crystal & symmetry & case & functional & remark & result \\
\hline
amorphous In-Ga-Zn oxide (In:Ga:Zn = 2:1:1) & - & H atom (neighbours Zn at 1.66 Å (which has 3 O), Zn at 1.77 Å (2 O), In at 2.31 Å (4 O); nearest O at 2.69 and 2.71 Å) at an O vacancy holding one H (charge -1; as H on metal; the missing O was bonded to 2 In and 2 Zn; nearest metals Zn at 1.5 Å, Zn at 2.1 Å, In at 2.5 Å, In at 2.5 Å and In at 2.9 Å) & LAK on r2SCAN geometries & such values missed their lab check, which had only other elements; a learned potential made the glass; it may ionize in a larger cell; metals trap two of the electrons, and in HSE06 such forms are almost never as stable as charge +1; includes a lasting rearrangement of the glass & nuclear quadrupole coupling constant C_Q of ²H 0.048 MHz; electric-field-gradient (EFG) asymmetry η 0.79 \\
clean Ru(0001) surface & - & reaction RuCp2 → C10H9Ru* + H* (by C-H scission; RuCp2 = bis(cyclopentadienyl)ruthenium) at a full inhibitor layer of aniline (bound by aniline → C6H6N* + ½ H2; 1.9 per nm²), less one molecule per cell,, 10 Pa gas pressure, 1.57 nm² cell & transition-state theory on optB88-vdW//r2SCAN+rVV10 & not checked against measurements; assumes that the H is carried off; with estimated vibrations & log10 of the net rate per site in s⁻¹ at 150 °C, for this reaction in the absence of competing ones 3.4; log10 of the net rate per site in s⁻¹ at 250 °C, for this reaction in the absence of competing ones 4.2; log10 of the net rate per site in s⁻¹ at 350 °C, for this reaction in the absence of competing ones 4.1 \\
fcc aluminum (111) surface with one adsorbed sulfur atom per cell & - & surface cell area 111 Å² & LAK + Boltzmann transport & the same calculation in r2SCAN missed its lab check & diffuse scattering fraction 1 - p (0 for specular scattering) 0.636; Δρ·d per surface, thick-film limit 6.14 μΩ cm nm; diffuse scattering cross section per defect 17.6 Å²; rise in ρd above the clean-surface value, normalised to one defect per nm² 1.70 μΩ cm nm \\
one He atom on free-standing monolayer 1H-MoS2 with one S vacancy in the upper face & - & in its physisorption well on the upper side & r2SCAN+rVV10 & - & height above the sheet's mid-plane 3.95 Å; lateral offset from the center of the defect 0.01 angstrom; q_Bader(He) -0.01 e; d_min(guest He–sheet Mo) 4.32 angstrom; d_min(guest He–sheet S) 3.85 angstrom; maximum atomic displacement in the sheet 0.00 angstrom \\
gas-phase reaction SbH2(nPr) → SbH3 + propene & - & - & r2SCAN-D4//PBE0-D3(BJ) & not checked against measurements & reaction enthalpy at 298 K 92.4 kJ mol⁻¹ \\
gas-phase dissociative electron attachment e⁻ + AuMe(PH3) → Au(PH3) + CH3⁻ & - & - & CCSD(T)//ωB97X-D3(BJ) & not checked against measurements & 0 K thermochemical threshold energy 3.16 eV \\
NH₂/NH-terminated amorphous Si₃N₄ (4.3 NH₂/nm², 4.3 NH/nm²) & - & reaction Ru(tmm)(CO)3 → Ru(tmm)(CO)2* + CO (Ru(tmm)(CO)3 = tricarbonyl(trimethylenemethane)ruthenium) at a full inhibitor layer of dichlorodimethylsilane (bound by SiMe2Cl2 + H* → SiC2H6Cl* + HCl; 2.6 per nm²), less one molecule per cell,, supercell area of 1.16 nm² & r2SCAN+rVV10 & not checked against measurements; its edge-sharing tetrahedra may be unusually reactive; one patch of a glass that a learned potential made; the slab has a lower form & reaction energy to the adsorbed products, relative to the separated reactants 0.83 eV; reaction energy from the separated reactants to the separated products 0.92 eV \\
reaction GaO₂(g) + e⁻ → GaO⁺(g) + O(g) + 2e⁻ & - & - & r2SCAN-D4//ωB97X-D3(BJ) & not checked against measurements & 0 K thermochemical threshold energy 13.32 eV \\
reaction Ta(CH₃)₄Cl* + H* → Ta(CH₃)₃Cl* + CH₄* on Al-terminated Al₃Ta(110) & - & - & harmonic transition-state theory on optB88-vdW//rev-vdW-DF2 & the same calculation in rev-vdW-DF2 missed its lab check on barriers; a lower path, on which other bonds change too, may exist; a lower minimum lies just before the saddle & log₁₀(k_1/s⁻¹), forward step, per site with θ = 1 for each adsorbed reactant, T = 200 °C 6.6; log₁₀(k_1/s⁻¹), forward step, per site with θ = 1 for each adsorbed reactant, T = 300 °C 7.9; log₁₀(k_1/s⁻¹), forward step, per site with θ = 1 for each adsorbed reactant, T = 400 °C 8.7 \\
SiH₂Cl₂/RuAl(110) adsorption system with a bare substrate & - & associative (non-dissociative) adsorption at 1.00 nm⁻² & r2SCAN+rVV10 & at best metastable, as a reacted form is lower in r2SCAN+rVV10 & net charge of the adsorbed species by Bader partitioning -0.03 e; work function shift upon adsorption -0.90 eV \\
the reaction CH3C* → CH2C* + H* on Rh(111) & - & - & rev-vdW-DF2 & not checked against measurements & ΔE_rxn (species adsorbed separately) 0.23 eV \\
formation of HN(CH₃)₂* and Al* from Al(N(CH₃)₂)* and H* on the Al/Co-terminated (110) surface of CoAl & - & - & r2SCAN+rVV10//rev-vdW-DF2 & the same calculation in rev-vdW-DF2 missed its lab check; the saddle is only one stage's, and another may be higher; DFT didn't follow the whole path; the slab's lower magnetic state isn't used & activation energy E_a (reference: reactants adsorbed separately) 1.75 eV \\
3C-silicon carbide & - & Ag replacing C, charge state +3, free-carrier scattering neglected, defect concentration 1 × 10²⁰ cm⁻³ & HSE06 (partly with r2SCAN force constants) + T-matrix and Boltzmann transport & the same calculation in r2SCAN missed its lab check on dopants that give free carriers; the defect's scattering is probably a little low; from a small supercell, whose images affect the defect strongly & phonon thermal conductivity at 200 K 210 W m-1 K-1; phonon thermal conductivity at 400 K 145 W m-1 K-1; phonon thermal conductivity at 600 K 110 W m-1 K-1 \\
hydrogenated amorphous silicon carbonitride (a-SiCN:H, 39 at.% H, Si₃₆N₂₂C₂₈H₅₄ cell) & - & one He atom, in the limiting constriction of one cell, whose centre lies 1.96 Å from the nearest atom of the undistorted network, shortest contact 2.09 Å for He···H & PBE0-D3(BJ) on r2SCAN+rVV10 geometries & not checked against measurements; the glass is a bond-switching model & permeation barrier (highest point on the lowest-barrier path through the glass, relative to the free gas) 0.07 eV; diffusion energy barrier ΔE_diff (top of the easiest pathway through the glass, with the lowest-energy site as zero) 0.10 eV \\
LN & No. 161 & LiNbO₃-type, uniaxial strain perpendicular to (112̄0), lateral lattice parameters fixed & r2SCAN meta-GGA & - & true stress σ at a tensile strain of 12% 9.70 GPa \\
antipolar orthorhombic HfO₂ (Pbca) with 3.12% of the cations replaced by Sc and 1.56% of the anions by F & - & fully relaxed, single Hf₃₁ScO₆₃F SQS & r2SCAN+rVV10 & not checked against measurements & shortest axis of the pseudocubic unit cell 4.991 angstrom; intermediate-length cell edge in the pseudocubic setting 5.051 angstrom; length of the longest pseudocubic cell edge 5.218 angstrom \\